Simulation summary

With r2SCAN, we obtain for Na2HOCl (P21/m) a Na-site bond distance averaged over the first neighbor shell of 2.461 Å.